Formula  Space group  Case  Functional  Remark  Defect formation energy [eV]
Ru2GeSn  P4/mmm  neutral V_Ru center, 32-atom supercell, elemental reference states  optB88-vdW  doubtful: it includes the strain energy of another functional's geometry  -0.03
MgCd2S2Se  Cm  neutral V_Cd center (site 4 of 4), 36-atom supercell, elemental reference states  PET-OMAD-S (machine-learned potential)  -  3.47
La2AgSi2  P4/mbm  neutral B_i center, 30-atom supercell, elemental reference states  DFT (PBEsol)  -  0.68
ZrSn3S7Te  P3m1  neutral Te-on-Sn antisite (site 3 of 3), 36-atom cell, from the pure elements  r²SCAN+D3(BJ)  -  1.88
La4NP2Bi  Cmcm  neutral V_La center (next to 2 N), 32-atom supercell, elemental reference states  r²SCAN+SOC  doubtful: it includes the strain energy of another functional's geometry  6.02
LaYAuZn  F-43m  neutral Au_Zn center, 32-atom supercell, elemental reference states  DFT (PBEsol)  -  -1.08
Sc3Te4  Pbam  neutral V_Sc center (site 2 of 2), scandium-rich, 28 atoms/cell  DFT (LDA)  doubtful: it includes the strain energy of another functional's geometry  2.52
Nb2Ru  I4/mmm  neutral V_Nb center, ruthenium-rich, 27 atoms/cell  DFT (PBEsol)  -  1.86
Co6AlGe  P4/mmm  neutral Al_Ge center, 32-atom supercell, elemental reference states  PET-OMat-S (machine-learned potential)  -  -0.76
TaPt3S4Se4  P3m1  neutral V_Pt center (site 1 of 3), 36-atom supercell, elemental reference states  TM  doubtful: it includes the strain energy of another functional's geometry  3.57
Mg2CdZn2Se5  P1  neutral V_Mg center (site 2 of 2), 30-atom supercell, elemental reference states  DFT (PBEsol)  -  4.87
RbScTe2  P63/mmc  neutral Rb_i center, 32-atom supercell, elemental reference states  MACE-MPA-0 (machine-learned potential)  -  1.57